Calculated properties

compound & symmetry & system & method & remark & conduction-band effective mass [m_e] \\
\hline
Al$_4$Sb$_3$Bi & Pmm2 & - & GGA-PBEsol & doubtful & 0.14 \\
AlGa$_3$In$_2$AsP$_5$ & P1 & - & DFT-LDA & - & 0.10 \\
ordered GaSe$_{0.25}$S$_{0.75}$ & Cm & two-dimensional crystal, 3 layers thick & PBEsol+D3(BJ) & - & 0.18 \\
24H-CdI$_2$ & - & two-dimensional crystal, 1-layer & optB88-vdW & - & 0.54 \\
AlB$_2$N$_3$ & I$\bar{4}$m2 & - & RPBE & doubtful & 0.43 \\
Cs2KScH6 & Fm-3m & - & AM05 & - & 0.81 \\
NbAlO$_4$ & Pbcn & - & r²SCAN & doubtful & 1.05 \\
tetragonal HfSrO$_3$ & I4/mcm & - & GGA-PBE & - & 0.59 \\
Al$_2$GaScO$_6$ & R3 & - & BLYP & - & 0.55 \\
ordered Zn$_{0.75}$Cd$_{0.25}$S$_{0.5}$Se$_{0.5}$ & Fmm2 & - & PBE+D3(BJ) & - & 0.11 \\
Cs₂H₂SeSO₈ & Pc & - & GGA-PBEsol & - & 0.87 \\
ZrSeS & - & two-dimensional crystal & GFN1-xTB (tight binding) & - & 1.42 \\
3R-WS2 & R3m & sheet, 1 layer & DFT-LDA & - & 0.29 \\
ordered Al$_{0.25}$In$_{0.25}$Ga$_{0.5}$Sb$_{0.25}$As$_{0.75}$ & Pm & - & GGA-PBEsol & doubtful: the gap is so narrow that the bands may be inverted & 0.03 \\
MoW$_2$S$_3$Se$_3$ & Cm & two-dimensional crystal, 2 layers thick & PBE+D3(BJ) & doubtful & 0.82 \\
B4PN3 & P-43m & - & SCAN & - & 0.35 \\
Pb5S4Se & R-3m & - & BLYP & doubtful & 0.16 \\
K2RbAu3Sb2 & R3m & - & GGA-PBEsol & - & 0.23 \\
ordered Cd$_{0.2}$Mg$_{0.1}$Zn$_{0.7}$Te & Pm & - & GGA-PBEsol & - & 0.08 \\
La2FeO2S2 & C2/m & - & GGA-PBEsol & doubtful: the gap is so narrow that the bands may be inverted & 1.38 \\
YSc4AlInN7 & Cm & - & GGA-PBEsol & - & 0.36 \\
Li9BiSb2 & Immm & - & vdW-DF2 & doubtful & 0.36 \\
Ag$_2$Cd$_2$AsPO$_8$ & Amm2 & - & RPBE & - & 0.31 \\
ordered Hf$_{0.25}$Zr$_{0.75}$Se$_2$ & P$\bar{3}$m1 & two-dimensional crystal, 1-layer & PBE+D3(BJ) & - & 0.32 \\
ordered K$_{1.5}$Rb$_{0.5}$Pd$_3$Te$_4$ & C2 & - & GGA-PBE & - & 0.47 \\
VLu$_2$AsS$_8$ & I$\bar{4}$m2 & - & GGA-PBE & - & 0.74 \\
ordered Cd$_{0.5}$Zn$_{0.5}$Te$_{0.25}$Se$_{0.75}$ & R3m & - & DFT-LDA & - & 0.06 \\
NaLi2Sb & P63mc & - & GGA-PBEsol & - & 0.34 \\
ordered Sb$_2$S$_{1.5}$Te$_{1.5}$ & Cm & - & vdW-DF-C09 & - & 0.28 \\
KCsGeF$_6$ & P3m1 & - & GGA-PBEsol & - & 0.63 \\
ordered AlP$_{0.5}$As$_{0.5}$ & R3m & - & RPBE & - & 0.33 \\
WMoO6 & Pmn21 & - & GGA-PBE & - & 0.76 \\